Crystal, Functional, Smallest bond length between Al of the adsorbate and Ni of the surface [Å], Shortest Al_ads–Al_surf distance [Å], Length of the Al–C bond in the adsorbed state [Å], Largest C-H bond length inside the adsorbate [Å], Longest C–C bond in the adsorbed species [Å]
Al(CH2CHCH2)/NiAl(110) with mixed Al/Ni termination, rev-vdW-DF2, 2.35, 2.76, 1.99, 1.10, 1.48